Computed values

With LDA, we obtain for MoPd3 (Pmmn) an electronic DOS in a window of about ±0.2 eV centered on the Fermi energy of 0.727 states/eV per atom.